First-principles data

r2SCAN gives Gd₈IrTa₇O₃₂ in C2 a cell volume per atom of 12.6 Å³/atom.
r2SCAN predicts that VFe₃Co₄ in R-3m has a cell volume per atom of 11.6 Å³/atom.